Crystal & Symmetry & Method & Remark & E$_{form}$ [eV/atom] \\
\hline
Heusler InAg$_{2}$Sc & - & r2SCAN-L & - & -0.28 \\
ordered Rb$_{0.5}$Na$_{0.5}$LiTe & P4mm & DFT-r2SCAN & - & -1.20 \\
Cd3Zn3Te5Se & Cm & DFT (LDA) & doubtful: it includes the strain energy of another functional's geometry & -0.27 \\
quaternary Heusler SnNiCoMn & - & r2SCAN+rVV10 & - & -0.27 \\